Computed values

Ti3Sn in Pm-3m, -1.6% biaxial strain in the (001) plane by r²SCAN → crystal density 6.130 g/cc, average nearest-neighbor distance 2.890 Å, shortest center-to-vertex distance in the Ti coordination polyhedron 2.890 Å, longest Ti–neighbour distance in the first coordination sphere 2.949 Å, out-of-plane strain normal to (001) 2.366 % [experimental value: unstrained Ti3Sn (P63/mmc): density 6 g/cm³]
orthorhombic CdSiO₃ in No. 51 by r²SCAN+rVV10 → crystal density 5.074 g/cc, average nearest-neighbor distance 1.737 Å, cell length a 9.926 Å, b 2.997 Å, unit-cell edge length c 4.148 Å, average distance from the Cd site to its 4 nearest neighbors 2.170 Å [experimental value: CdSiO3 (orthorhombic): density 4.93 g/cm³ (298 K)]
orthorhombic BaMg₅Hg₂ in No. 71 by r²SCAN → crystal density 5.209 g/cc, average nearest-neighbor distance 2.908 Å, cell length a 4.552 Å, b 8.342 Å, unit-cell edge length c 11.08 Å, average distance from the Hg site to its 7 nearest neighbors 2.891 Å
La2OS2 in P4/nmm by r²SCAN+D3(BJ) → crystal density 4.963 g/cc, average nearest-neighbor distance 2.580 Å, cell length a 4.092 Å, unit-cell edge length c 14.30 Å, mean first-shell distance at the La site 2.652 Å
monoclinic C₈H₇SbSe₂ in No. 4 by r²SCAN+D3(BJ) → crystal density 2.551 g/cc, average nearest-neighbor distance 1.268 Å, cell length a 4.524 Å, b 8.743 Å, unit-cell edge length c 12.73 Å, β (conventional cell) 98.17 degrees
CuNiO2 in C2/c by r²SCAN → crystal density 6.260 g/cc, average nearest-neighbor distance 1.850 Å, cell length a 11.63 Å, b 2.938 Å, unit-cell edge length c 5.091 Å, β (conventional cell) 109.8 degrees
orthorhombic CoRhAg₁₄ in No. 65 by PBEsol → crystal density 10.78 g/cc, average nearest-neighbor distance 2.796 Å, cell length a 5.724 Å, b 15.73 Å, unit-cell edge length c 5.722 Å, average distance from the Rh site to its 12 nearest neighbors 2.815 Å
monoclinic AlAu₇ in No. 10 by r²SCAN → crystal density 17.00 g/cc, average nearest-neighbor distance 2.841 Å, cell length a 4.140 Å, b 4.063 Å, unit-cell edge length c 8.164 Å, β (conventional cell) 90.56 degrees